Formula & System & Functional & Remark & Result \\
\hline
Pca2₁ Hf0.5Zr0.5O2 with 6.25% Sc on cation sites, compensated by vacancies on 1.56% of O sites & (111) film at -1% biaxial strain, one quasi-random Hf15Zr15Sc2O63 cell, uniform polarization reversal through the tetragonal structure & r²SCAN+rVV10 & - & V‡ per cation site 33.41 Å^3; calculated energy band gap (at the transition state) 4.3 eV \\
polar orthorhombic (Pca21) ZrO2 with Si on 6.25% of the cation sites & clamped to the polar phase's (111) plane at -1% biaxial strain, in its own lowest orientation, one quasi-random Zr30Si2O64 cell & r²SCAN+rVV10 & - & crystal volume per cation-sublattice site 33.49 Å^3; mean in-plane stress (tensile positive) -3.9 GPa \\
Ca-Ti co-doped wurtzite AlN with 8.33% Ca and 8.33% Ti on the cation sites & (0001) film at +1% biaxial strain, one quasi-random Al40Ca4Ti4N48 cell & r²SCAN+rVV10 & - & crystal volume per cation-sublattice site 22.24 Å^3; c/a 1.550; internal parameter u averaged over the cell 0.3890; mean in-plane stress (tensile positive) 3.7 GPa \\
Y-doped wurtzite Al0.67Sc0.33N with Y on 8.33% of cation sites & (0001) film at -3% biaxial strain, one quasi-random Al28Sc16Y4N48 cell, uniform polarization reversal through the layered hexagonal structure & r²SCAN+rVV10 & - & V‡ per cation site 20.29 Å^3; c/a (TS) 1.395; calculated energy band gap (at the transition state) 1.4 eV \\
Lu-doped wurtzite Al0.67Sc0.33N with Lu on 4.17% of cation sites & stress-free, one quasi-random Al30Sc16Lu2N48 cell & r²SCAN+rVV10 & - & crystal volume per cation-sublattice site 23.43 Å^3; c/a 1.518; internal parameter u averaged over the cell 0.3980 \\
Ge-doped antipolar orthorhombic Pbca Hf0.5Zr0.5O2 with 6.25% of the cation sites occupied by Ge & clamped to the polar phase's (001) plane at +1% biaxial strain, in its own lowest orientation, one quasi-random Hf15Zr15Ge2O64 cell & r²SCAN+rVV10 & - & crystal volume per cation-sublattice site 33.43 Å^3; mean in-plane stress (tensile positive) 5.4 GPa \\
Zn-Mo co-doped wurtzite AlN with 6.25% Zn and 2.08% Mo on the cation sites & stress-free, one quasi-random Al44Zn3MoN48 cell, lowest unconstrained path found for polarization reversal in 48 formula units & r²SCAN+rVV10 & - & V‡ per cation site 21.46 Å^3; c/a (TS) 1.614; calculated energy band gap (at the transition state) 1.4 eV \\
polar orthorhombic (Pca21) Hf0.5Zr0.5O2 with Ce on 12.5% of the cation sites & stress-free, one quasi-random Hf14Zr14Ce4O64 cell, uniform polarization reversal through the tetragonal structure & r²SCAN+rVV10 & - & V‡ per cation site 34.43 Å^3; calculated energy band gap (at the transition state) 2.5 eV \\
polar orthorhombic (Pca21) ZrO2 with Sn on 3.12% of the cation sites & stress-free, one quasi-random Zr31SnO64 cell, uniform polarization reversal through the tetragonal structure & r²SCAN+rVV10 & - & V‡ per cation site 33.99 Å^3; calculated energy band gap (at the transition state) 4.5 eV \\
(Na, Ga) co-doped layered hexagonal ZnO with 25% Na and 25% Ga on the cation sites, layers held flat & stress-free, one quasi-random Zn24Na12Ga12O48 cell & r²SCAN+rVV10 & - & crystal volume per cation-sublattice site 23.25 Å^3; c/a 1.239 \\
polar orthorhombic (Pca21) ZrO2 with Ba on 3.12% of the cation sites and compensating vacancies on 1.56% of the O sites & (001) film at +2% biaxial strain, one quasi-random Zr31BaO63 cell, uniform polarization reversal with the polar and spacer layers swapping roles & r²SCAN+rVV10 & - & V‡ per cation site 35.43 Å^3; calculated energy band gap (at the transition state) 4.1 eV \\
antipolar orthorhombic (Pbca) ZrO2 with Ce on 6.25% of the cation sites & clamped to the polar phase's (001) plane at -1% biaxial strain, in its own lowest orientation, one quasi-random Zr30Ce2O64 cell & r²SCAN+rVV10 & - & crystal volume per cation-sublattice site 33.85 Å^3; mean in-plane stress (tensile positive) -3.1 GPa \\
antipolar orthorhombic (Pbca) Hf0.5Zr0.5O2 with Ge on 6.25% of the cation sites and uncompensated vacancies on 1.56% of the O sites & stress-free, one quasi-random Hf15Zr15Ge2O63 cell & r²SCAN+rVV10 & - & crystal volume per cation-sublattice site 33.18 Å^3 \\
Pca2₁ ZrO2 with 3.12% Sr on cation sites, compensated by vacancies on 1.56% of O sites & (001) film at +2% biaxial strain, one quasi-random Zr31SrO63 cell, uniform polarization reversal with oxygen crossing the cation planes, through Pbcm & r²SCAN+rVV10 & - & V‡ per cation site 34.02 Å^3; calculated energy band gap (at the transition state) 3.4 eV \\
Pca2₁ ZrO2 with 12.5% Sc on cation sites, compensated by vacancies on 3.12% of O sites & stress-free, one quasi-random Zr28Sc4O62 cell, uniform polarization reversal with oxygen crossing the cation planes, through Pbcm & r²SCAN+rVV10 & the polar phase is strongly distorted & V‡ per cation site 33.32 Å^3; calculated energy band gap (at the transition state) 3.5 eV \\
Mg-doped m-HfO2 (P21/c), 3.12 cat% Mg, with 1.56% compensating O vacancies & clamped to the polar phase's (111) plane at +1% biaxial strain, in its own lowest orientation, one quasi-random Hf31MgO63 cell & r²SCAN+rVV10 & - & crystal volume per cation-sublattice site 32.72 Å^3; mean in-plane stress (tensile positive) -5.4 GPa \\
Mg-Hf co-doped wurtzite Al0.75Sc0.25N with 8.33% Mg and 8.33% Hf on the cation sites & stress-free, one quasi-random Al28Sc12Hf4Mg4N48 cell & r²SCAN+rVV10 & - & crystal volume per cation-sublattice site 23.50 Å^3; c/a 1.514; internal parameter u averaged over the cell 0.3982 \\
m-phase HfO2 (P21/c) with a silicon content of 6.25% of all cations & clamped to the polar phase's (111) plane at -2% biaxial strain, in its own lowest orientation, one quasi-random Hf30Si2O64 cell & r²SCAN+rVV10 & the monoclinic phase is strongly distorted & crystal volume per cation-sublattice site 33.86 Å^3; mean in-plane stress (tensile positive) -2.3 GPa \\
polar orthorhombic (Pca21) HfO2 with Sn on 18.8% of the cation sites & stress-free, one quasi-random Hf26Sn6O64 cell, uniform polarization reversal through the tetragonal structure & r²SCAN+rVV10 & the tetragonal structure is distorted & V‡ per cation site 33.54 Å^3; calculated energy band gap (at the transition state) 4.3 eV \\
tetragonal (P42/nmc) HfO2 with Zr on 25% of the cation sites & stress-free, one quasi-random Hf24Zr8O64 cell & r²SCAN+rVV10 & - & crystal volume per cation-sublattice site 33.11 Å^3 \\
m-phase ZrO2 (P21/c) with a germanium content of 6.25% of all cations & clamped to the polar phase's (111) plane at +3% biaxial strain, in its own lowest orientation, one quasi-random Zr30Ge2O64 cell & r²SCAN+rVV10 & - & crystal volume per cation-sublattice site 34.31 Å^3; mean in-plane stress (tensile positive) 1.3 GPa \\
polar orthorhombic (Pca21) HfO2 with In on 12.5% of the cation sites and Nb on 12.5% of the cation sites & stress-free, one quasi-random Hf24In4Nb4O64 cell, uniform polarization reversal with the polar and spacer layers swapping roles & r²SCAN+rVV10 & - & V‡ per cation site 34.94 Å^3; calculated energy band gap (at the transition state) 3.9 eV \\
Er-doped wurtzite GaN with Er on 50% of cation sites & stress-free, one quasi-random Ga24Er24N48 cell & r²SCAN+rVV10 & - & crystal volume per cation-sublattice site 28.09 Å^3; c/a 1.484; internal parameter u averaged over the cell 0.4040 \\
In-doped wurtzite AlN with In on 16.7% of cation sites & (0001) film at +2% biaxial strain, one quasi-random Al40In8N48 cell, lowest unconstrained path found for polarization reversal in 48 formula units & r²SCAN+rVV10 & - & V‡ per cation site 23.04 Å^3; c/a (TS) 1.571; calculated energy band gap (at the transition state) 3.0 eV \\
cation-codoped polar orthorhombic HfO2 containing Lu (3.12% of cation sites) and Ta (3.12% of cation sites) & stress-free, one quasi-random Hf30LuTaO64 cell, uniform polarization reversal with oxygen crossing the cation planes, through Pbcm & r²SCAN+rVV10 & - & V‡ per cation site 32.33 Å^3; calculated energy band gap (at the transition state) 4.3 eV \\
Pca21-phase ZrO2 with silicon on 6.25% of its cation sites and charge-uncompensated vacancies on 1.56% of its O sites & stress-free, one quasi-random Zr30Si2O63 cell, uniform polarization reversal through the tetragonal structure & r²SCAN+rVV10 & - & V‡ per cation site 33.83 Å^3; calculated energy band gap (at the transition state) 1.3 eV \\
Hf0.5Zr0.5O2 in the tetragonal P42/nmc structure with Co replacing 9.38% of the cations, charge-balanced by vacancies on 4.69% of the O sites & stress-free, one quasi-random Zr15Hf14Co3O61 cell & r²SCAN+rVV10 & - & crystal volume per cation-sublattice site 32.99 Å^3; spin-only net moment per cell, calculation started from ferromagnetic alignment 9 μ_B \\
wurtzite AlN alloyed with Sc at 41.7% of cation sites, where Sc-containing and Sc-free basal cation planes alternate & stress-free, Al28Sc20N48 cell, uniform polarization reversal through the layered hexagonal structure & r²SCAN+rVV10 & - & V‡ per cation site 22.76 Å^3; c/a (TS) 1.276; calculated energy band gap (at the transition state) 2.6 eV \\
Zn-Ti co-doped wurtzite GaN with 16.7% Zn and 16.7% Ti on the cation sites & stress-free, one quasi-random Ga32Zn8Ti8N48 cell & r²SCAN+rVV10 & - & crystal volume per cation-sublattice site 23.11 Å^3; c/a 1.615; internal parameter u averaged over the cell 0.3787 \\
cation-codoped polar orthorhombic Hf0.5Zr0.5O2 containing Lu (3.12% of cation sites) and Ta (3.12% of cation sites) & stress-free, one quasi-random Hf15Zr15LuTaO64 cell & r²SCAN+rVV10 & - & crystal volume per cation-sublattice site 33.52 Å^3; mean polar shift of the anions from ideal fluorite positions 0.287 angstrom \\
gadolinium and tantalum co-doped o-HfO2 (Pbcn), dopant contents 3.12% Gd and 3.12% Ta of cation sites & stress-free, one quasi-random Hf30GdTaO64 cell & r²SCAN+rVV10 & - & crystal volume per cation-sublattice site 36.55 Å^3 \\
polar orthorhombic (Pca21) ZrO2 with Ti on 12.5% of the cation sites & stress-free, one quasi-random Zr28Ti4O64 cell & r²SCAN+rVV10 & - & crystal volume per cation-sublattice site 33.35 Å^3; mean polar shift of the anions from ideal fluorite positions 0.268 angstrom \\